4H-SiC in P6₃mc, Sb_Si (site 2 of 2), 1 in 16 by DFT (PBE) => lattice constant a 3.134 Å, lattice constant c 10.23 Å, mean distance from the doped site to its 4 nearest neighbours 2.075 Å, change in volume per atom 2.929 %
BaAl4 in I4/mmm by DFT (PBE) => lattice constant a 4.581 Å, lattice constant c 11.32 Å, density 3.428 g/cm³, mean distance to the nearest neighbour 2.872 Å, shortest distance between two atoms 2.698 Å [measured: a = 4.566 Å (BaAl4 type), density 3.54 g/cm³ (X-ray density)]